Sc2TiVO6 (R3, no. 146)
functional: LDA
remark: not the ground state
maximum spin magnetic moment on a single atom: 1.782 Bohr magnetons

SbVS4 (C2/m, no. 12), sheet, 2 monolayers
functional: HSE06+D3(BJ)
maximum spin magnetic moment on a single atom: 1.768 Bohr magnetons

Cu2ZrF8 (I422, no. 97), (101) surface plane, film thickness 14.1 Å
functional: HISS
maximum spin magnetic moment on a single atom: 0.861 Bohr magnetons

KRhF6 (R-3)
functional: HSE06
maximum spin magnetic moment on a single atom: 1.194 Bohr magnetons

VS2N3Br2 (P-1, no. 2), neutral sulfur-site vacancy (v_S) (site 1 of 2), periodic cell with 32 atoms
functional: r2SCAN+D3(BJ)
remark: doubtful: differences from other cells or methods may come from unequal k-meshes, smearings or other settings
maximum spin magnetic moment on a single atom: 1.282 Bohr magnetons

TiMnPtAl (F-43m, no. 216), iridium atom occupying a platinum lattice site (IrPt), substitution level 1/8
functional: r2SCAN
maximum spin magnetic moment on a single atom: 4.066 Bohr magnetons

alpha-Gd2NCl3
functional: PBEsol
maximum spin magnetic moment on a single atom: 6.843 Bohr magnetons

U2PN2 (P-3m1, no. 164), (10-11) surface plane, film thickness 11.6 Å
functional: PBEsol
remark: doubtful
maximum spin magnetic moment on a single atom: 1.238 Bohr magnetons